Calculated properties

Ag2PdSn intermetallic in P3m1 | DFT (LDA) | ⟨vF⟩: 6.822 10⁵ m/s
ordered Si0.5Sn0.5 in P-3m1 | DFT (LDA) (remark: doubtful) | ⟨vF⟩: 4.467 10⁵ m/s
LuPd2 intermetallic in I4/mmm | WC (remark: doubtful) | ⟨vF⟩: 3.946 10⁵ m/s
barium zirconium oxide (BaZrO2) in R3m, -3% uniaxial deformation along [0001] | DFT-PBE | ⟨vF⟩: 1.844 10⁵ m/s | strain energy per atom: 5.206 meV atom⁻¹ | applied uniaxial stress (σ > 0 for tension): -2.451 GPa